{"formula": "GaInMgO4", "sg": "Imma", "xc": "PBEsol", "remark": "doubtful: it includes the strain energy of another functional's geometry", "ΔE_mix vs. Fd-3m MgGa2O4 and Fd-3m MgIn2O4 [meV/atom]": 30.57}